Relaxed structures from a DFT study of the aqueous cleavage of the Si-O bond of SiF3-OSiH3 (a cluster model of SiO2) by water (helped by F⁻); 3 further explicit waters

They can include metastable forms and fragments. Learned potentials proposed many of the starting structures.

An intermediate (4 F, 11 H, 5 O and 2 Si atoms, charge -1, singlet), relaxed in B3LYP-D4 in a continuum of water:
22
pbc="F F F"
F -0.235 2.469 -0.554
Si 0.378 1.087 0.191
F 0.704 1.935 1.618
F 1.916 1.379 -0.42
O -1.188 0.572 0.741
Si -2.123 1.171 1.949
O -2.079 -1.396 -0.912
F 2.852 -1.696 -0.004
O 0.056 0.146 -1.416
O 1.082 -0.444 0.924
O 2.073 -1.182 -2.429
H -1.568 0.857 3.291
H -2.305 2.641 1.844
H -3.452 0.52 1.831
H -1.846 -2.284 -0.602
H -1.974 -0.813 -0.125
H -0.693 -0.508 -1.385
H 0.846 -0.321 -1.842
H 0.409 -1.054 1.262
H 1.934 -1.036 0.48
H 2.718 -0.618 -2.882
H 2.494 -1.425 -1.558

An intermediate (4 F, 11 H, 5 O and 2 Si atoms, charge -1, singlet), relaxed in B3LYP-D4 in a continuum of water:
22
pbc="F F F"
F 2.17 -0.387 -1.731
Si 1.547 -0.222 -0.174
F 2.823 -1.135 0.481
F 2.432 1.201 0.126
O 0.174 0.708 -0.703
Si 0.106 2.304 -1.081
O -1.533 -0.755 2.148
F -1.062 -2.387 -1.828
O 0.568 -1.684 -0.233
O -2.35 -0.296 -0.399
O 0.935 -0.02 1.672
H 1.123 2.696 -2.089
H -1.24 2.553 -1.657
H 0.259 3.174 0.114
H -2.002 -0.162 2.755
H -1.965 -0.624 1.263
H 1.061 -2.464 0.057
H -0.335 -2.065 -1.157
H -2.3 -1.125 -0.908
H -1.451 0.093 -0.541
H -0.025 -0.278 1.866
H 1.066 0.877 2.018
